{"compound": "chlorine-terminated Si(001)-2×1 surface, in-plane strain +3.0% (positive = tensile)", "system": "reaction SiCl2(g) + Cl* → SiCl3* (insertion in a surface bond) at a surface Si atom, 2.51 nm² cell", "method": "rev-vdW-DF2//r²SCAN+rVV10", "remark": "not checked against measurements", "adsorption energy before reaction (negative if bound) [eV]": -0.25, "reaction energy (from the separated reactants to the product) [eV]": -1.49}
{"compound": "α-cristobalite SiO2(101) with 4.9 single silanols per nm²", "system": "reaction O-H* + Ru(EtCp)(dmpd) → O-Ru(dmpd)* + EtCpH (first ligand exchange; dmpd = 2,4-dimethylpentadienyl), 1.63 nm² cell", "method": "rev-vdW-DF2//r²SCAN+rVV10", "remark": "not checked against measurements", "adsorption energy before reaction (negative if bound) [eV]": -0.99, "reaction energy (from the separated reactants to the separated products) [eV]": 1.62, "reaction energy (from the separated reactants to the separated products, at the best site found) [eV]": 1.24, "reaction energy (from the separated reactants to the adsorbed products, before desorption) [eV]": -0.04, "desorption energy of the gaseous product [eV]": 1.66}
{"compound": "clean Ge-terminated Si(001)-(2×1)", "system": "reaction SiH2Cl2(g) → SiH2Cl* + Cl* (dissociative adsorption; the two halves go to facing atoms of two dimer rows) at whichever two nearby dimer atoms give the lowest path (bare Ge and bare Ge), 2.36 nm² cell", "method": "r²SCAN+rVV10", "remark": "not checked against measurements", "adsorption energy before reaction (negative if bound) [eV]": -0.47, "reaction energy (from the separated reactants to the product) [eV]": -1.15, "reaction energy (from the separated reactants to the product, at the best site found) [eV]": -1.57}